Mo (molybdenum) (space group Im-3m, no. 229), Ti on Mo's site at the 1/2⟨111⟩ screw dislocation, slip vector 1/2⟨111⟩, line sense along ⟨111⟩, one defect per 8.1 Å of dislocation length by PBEsol → distance from Ti to its nearest atom (at the core) 2.67 Å, Löwdin charge of Ti (at the core) 0.28 e, distance of its best site from the core's centre 10.4 Å, excess Voronoi volume of its best site in the clean core -0.2 %